- Co(Me-amd)2 adsorbed on Co/Si-terminated CoSi(100) precovered with 2.6 Me-amd per nm², 1.56 nm² cell, Me-amd: N,N'-dimethylacetamidinate: rev-vdW-DF2 (remark: the surface itself rearranges; the layer rearranges into a higher form than its reference, and a lower one may exist) longest C-C bond length within the adsorbate 1.52 Å